Simulation summary

[rigid-ion Morse (force field)] BaSrZrSnO6 (F-43m) (remark: doubtful: the cell and its end members may not have kept one structure): energy of mixing from Ba2ZrSnO6 and Sr2ZrSnO6 in the Fm-3m structure = 2.125 meV/atom